Simulation summary

Formula, Symmetry, Case, Method, Remark, Result
thermal ALD of Rh on the Rh(111) surface from alternating pulses of [RhCl(PF₃)₂]2 and CH₃CH₂OH, -, "doses: 10 Pa for 2 s then 100 Pa for 10 s, with 5 s purges", a mean-field microkinetic model on r2SCAN+rVV10//rev-vdW-DF2 (worse than guessing on published processes), "this model missed its lab check; the slab's lower magnetic state isn't used; unlimited, CVD-like growth from an endless supply of gas", net number of Rh atoms deposited per unit area per cycle at 400 °C 0.18 atoms/nm²
(010) surface of brookite (Pbca) TiO2, -, "long axis a, with water at a chemical potential of -1.5 eV from a free molecule's energy at 0 K, lowest termination found", r2SCAN+rVV10, not checked against measurements, surface energy 1.28 J/m²; water coverage 0 H2O per nm²
underdense amorphous InGaZnO₄ of density 5.53 g/cm³, -, "O atom (bonded to 2 In, 1 Ga and 1 Zn at 1.88 to 2.35 Å), quenched structure 7, no defects", r²SCAN, such values missed their lab check; a learned potential made the glass, C_Q (e²qQ/h) of ¹⁷O -2.60 MHz; η_Q 0.75
CH₂NC(CH₃)NC + O → CHNC(CH₃)NC + OH reaction with all species adsorbed on Ni(111), -, -, optB88-vdW//rev-vdW-DF2, the same calculation in rev-vdW-DF2 missed its lab check, E_a relative to separately adsorbed reactants 1.28 eV
Si-N bond breaking by HF(aq) in SiCN modeled as a Si(CH₃)(NH₂)₂-NHSiH₃ cluster, -, "microsolvated by 3 extra waters, 1 mol/L etchant, associative route", ωB97M-V/SMD//B3LYP-D4, "this method missed its lab check; probably overstates the barrier, as another protonated group would leave first; ωB97M-V's Si-N barriers are far below those from measured etch rates", Gibbs energy of activation at 25 °C taken as the largest increase from the reactants or any preceding minimum on or off the reaction path 66.3 kJ mol⁻¹; base-10 logarithm of the per-bond Eyring rate in s⁻¹ at 25 °C and an etchant concentration of 1 mol L⁻¹ 1.2; base-10 logarithm of the second-order rate constant per bond in L/(mol·s) from the Eyring equation at 25 °C and infinite dilution 8.6
amorphous Al2O3 with 7.2 OH per nm², -, "reaction O-[C4H12NSi]* + Mo(NtBu)2(NMe2)2 → O-Mo(NtBu)2(NMe2)* + [C4H12NSi]NMe2 (Mo(NtBu)2(NMe2)2 = bis(tert-butylimido)bis(dimethylamido)molybdenum) at a full inhibitor layer of bis(dimethylamino)dimethylsilane (bound by SiMe2(NMe2)2 + H* → SiC4H12N* + C2H7N; 1.8 per nm²), 1.11 nm² cell, gas at 10 Pa", transition-state theory on optB88-vdW//r2SCAN+rVV10, not checked against measurements; a higher saddle may lie on the way; an unconfirmed saddle; crowded by its periodic images; one patch of a glass that a learned potential made; the separated products may be too high; the slab has a lower form; with estimated vibrations, "common logarithm of the net per-site reaction rate in s⁻¹ at 150 °C, competition from other reactions ignored -35.6; common logarithm of the net per-site reaction rate in s⁻¹ at 250 °C, competition from other reactions ignored -30.0; common logarithm of the net per-site reaction rate in s⁻¹ at 350 °C, competition from other reactions ignored -26.2"
the aqueous cleavage of the Si-Si bond of SiH(SiH3)(OH)-SiH3 (a cluster model of silicon) by acid hydrolysis with H3O⁺, -, "3 further explicit waters, etchant at 1 mol/L, associative path", ωB97M-V/C-PCM//B3LYP-D4, "this method missed its lab check; probably too high, as the hydronium must stay beside the bond", "ΔG of the reactant complex vs. separated reactants (25 °C) 31.4 kJ mol⁻¹; relative Gibbs energy of TS1 (Si-O bond forming and H transfer, 25 °C, separated reactants taken as zero) 58.3 kJ mol⁻¹; ΔG(TS2) vs. separated reactants (Si–Si cleavage, 2 H transfers, 25 °C) 171.2 kJ mol⁻¹; Gibbs energy ΔG of the post-reactive complex relative to the reactants at infinite separation (25 °C) -53.5 kJ mol⁻¹"
a-HfO₂ slab with 6.7 surface OH per nm², -, "(cyclopentadienyl)tris(dimethylamido)hafnium adsorbed on a full inhibitor layer of methanethiol (bound by MeSH + OH* → CH3S* + H2O; 3.3 per nm²), less one molecule per cell,, slab cell with a surface area of 1.19 nm²", ωB97M-V//r2SCAN+rVV10, not checked against measurements; one patch of a glass that a learned potential made, "adsorption energy of the intact molecule, negative when bound -1.40 eV"
fluorinated (-111) facet of m-HfO₂ carrying 18.3 F per square nanometre, -, "reaction HfBr* + F* + SiBr4(g) → HfBr2* + SiFBr3(g) at a top Hf atom (originally bonded to already come out onto the surface, 6.3 Å from its site, and has 6 F), 1.31 nm² cell of a rebuilt version of the surface", r2SCAN+rVV10, "not checked against measurements; the surface has many rebuilt forms, and lower ones may exist; the surface is metastable, as it has a lower form", energy change on ligand uptake -0.28 eV
diamond cubic Si, Fd-3m, "Ga on Si's site next to a vacancy of Si, charge 0, spin 1/2, about Cs symmetry", DD-PBE0 on HSE06 geometries, -, total net spin on gallium atoms 0.00 electrons; total net spin on silicon atoms 1.00 electrons
wurtzite-structure GaN containing 6.25 at.% zinc and 2.08 at.% molybdenum relative to total cations, -, "σ = 0, single SQS configuration, Ga₄₄Zn₃MoN₄₈", HSE06 on r2SCAN+rVV10 geometries, this method missed its lab check, calculated E_gap (counting any defect levels) 1.9 eV
amorphous Ta2O5 with 4.7 OH per nm², -, "MoO2Cl2 adsorbed on a full inhibitor layer of ethanol (bound by EtOH + OH* → C2H5O* + H2O; 4.7 per nm²), 1.27 nm² cell", transition-state theory on r2SCAN+rVV10, not checked against measurements; one patch of a glass that a learned potential made; the slab has a lower form; with estimated vibrations, Arrhenius activation energy for molecular desorption (400 °C) 0.87 eV; log10 of the pre-exponential factor for molecular desorption in s⁻¹ at 400 °C 18.8; common logarithm of k_des in s⁻¹ for the molecularly adsorbed species leaving intact at 250 °C 10.4; common logarithm of k_des in s⁻¹ for the molecularly adsorbed species leaving intact at 400 °C 12.3
gaseous Si(NH2)(NMe2), -, name: amido(dimethylamido)silicon, r2SCAN-D4//ωB97X-D3(BJ), not checked against measurements, vertical IP 8.16 eV; adiabatic ionization energy (AIE) 7.65 eV
the reaction Mo(C2H4)Br3* → MoBr3* + C2H4* on Mo(110), -, -, rev-vdW-DF2, "a lower path, on which other bonds change too, may exist; a reactant or product has no intact minimum; further bonds break past the saddle", "d_TS(Mo-C), breaking bond 2.75 Å; magnitude of the imaginary vibrational wavenumber at the saddle point, slab kept rigid 71 cm⁻¹; Bader charge on the adsorbate in the transition state (net) -1.85 e; ΔZPE‡ (forward) -0.01 eV"
a-SiO₂ slab with 4.1 surface OH per nm², -, "HfCl4 adsorbed on a full inhibitor layer of butyl(dimethylamino)dimethylsilane (bound by SiMe2(nBu)(NMe2) + H* → SiC6H15* + C2H7N; 2.1 per nm²), less one molecule per cell,, 1.45 nm² supercell, gas pressure 10 Pa", transition-state theory on HSE06-D3(BJ)//r2SCAN+rVV10, not checked against measurements; one patch of a glass that a learned potential made; the slab has a lower form; with estimated vibrations, "log10 of the equilibrium fractional coverage by the intact molecule at 250 °C, ignoring reactions -3.4"
(0001) surface of β-Si₃N₄ bearing 6.0 NH₂ and 6.0 NH per square nanometer, -, "band of the antisymmetric N-H stretch of weakly hydrogen-bonded NH2 bonded to Si (one mode per cell) at the reacting site after the step N-H* + SiMe2(NMe2)2 → N-SiMe2(NMe2)* + HNMe2, A_cell = 1.5 nm²", r2SCAN+rVV10, such values missed their lab check in r2SCAN+rVV10; the product may have lower forms; rough for a hydrogen-bonded group, anharmonic frequency (Morse estimate) 3453 cm⁻¹
(110) silicon with HfO₂ over an interlayer of SiO₂, -, Si atom (bonded to 3 Si at 2.37 to 2.39 Å; 3.8 Å from the defect's centre; 0.3 Å into the Si from the Si/SiO2 interface at the channel's lower face) at interstitial H (charge -1; 2.3 Å into the amorphous SiO2 from the SiO2/HfO2 interface nearest the channel's lower face) in a stack, HSE06 ΔSCF, atoms' shifts narrowly missed their lab check; one small model of the interface; a bond of the stack has broken; the frozen core made Si's shifts 12% too large in test molecules, silicon 2p core-electron binding energy relative to its average inside the Si with the defect absent -1.36 eV
gas-phase dissociative ionization e⁻ + Me2S → CH3SCH2 + H⁺ + 2 e⁻, -, parent molecule: dimethyl sulfide, ωB97M-V//ωB97X-D3(BJ), not checked against measurements, thermochemical reaction threshold ΔE(0 K) 17.40 eV
interstitial H in amorphous In-Ga-Zn oxide (In:Ga:Zn = 1:3:6), -, "charge -1, with H bonded to Zn at 1.62 Å, Zn at 1.83 Å, and 2.60 Å from the nearest O", r²SCAN, a learned potential made the glass; this method's wavenumbers just missed their lab check, wavenumber of the stiffest harmonic H mode 1535 cm⁻¹; Bader net charge on hydrogen -0.44 e
"B/P co-doped amorphous silica (3 B and 2 P per 14 Si, Si₂₈B₆P₄O₇₅ supercell)", -, "one NH3 molecule, bottleneck in one cell, ring of 8 Si + 3 B + 1 P + 12 O, center 2.08 Å from the closest atom of the pristine glass, closest contact d(H–O) = 1.91 Å", r2SCAN+rVV10, not checked against measurements; the glass is a bond-switching model; a lower path may be missing; a structure isn't fully relaxed, migration energy E_m (deepest site to the peak of the lowest-barrier path across the glass) 1.52 eV
the reaction SiH3Cl* → SiH3* + Cl* on Si-terminated C49-TiSi2(021) (axes a < c < b), -, -, r2SCAN+rVV10//rev-vdW-DF2, the same calculation in rev-vdW-DF2 missed its lab check; further bonds break past the saddle, "reaction barrier measured from the adsorbed reactant 0.10 eV; apparent activation barrier, referenced to the gas-phase reactant -0.30 eV"
hexagonal Re₃N, "P-6m2, No. 187", structure optimized with r2SCAN, r2SCAN with spin–orbit coupling, -, "(ρ₀λ)_a, constant mean free path 10.4 ×10⁻¹⁶ Ω m²; ρ₀λ product along c (constant mean free path approximation) 6.39 ×10⁻¹⁶ Ω m²; constant-mean-free-path ρλ (harmonic mean over the three principal axes) 8.62 ×10⁻¹⁶ Ω m²"
clean (110) surface of NiAl, -, "Ti atom (bonded to 4 Cl, and to Ni of the surface) of intact adsorbed TiCl4, surface coverage 1.08 nm⁻²", PBEsol ΔSCF on r2SCAN+rVV10 geometries, not checked against measurements; less sure for a transition metal in a compound, "Ti 2p3/2 binding energy shift relative to Ti bonded to 4 Cl in gas-phase TiCl₄, with the work function of the adsorbate-free surface added -4.76 eV"
tetragonal dimolybdenum nitride, "I4₁/amd, No. 141", "O randomly substituted for N, c = 6.2/100 per lattice site, or 19% relative to N sites only", PBEsol, "the perfect host distorts too; even the perfect host changes shape in PBEsol, so it may not keep this structure", typical d_NN(O–O) 4.03 Å; typical d_NN(O→N) 2.76 Å; typical d_NN(O→Mo) 2.11 Å; typical d_NN(N–N) 2.82 Å; typical d_NN(N→Mo) 2.07 Å; typical d_NN(Mo–Mo) 2.74 Å